DFT results

3C-CSi [F-43m, No. 216], interstitial H, charge state -1, free-carrier scattering neglected, defect concentration 1 × 10²⁰ cm⁻³
functional: PBEsol (partly with r2SCAN force constants) + T-matrix and Boltzmann transport
remark: the same calculation in r2SCAN missed its lab check on dopants that give free carriers; the defect's scattering is probably a little low; may not be converged in the phonon mesh
lattice thermal conductivity κ<sub>L</sub> at 300 K with the defect modeled as a massless force-constant perturbation: 324 W/m-K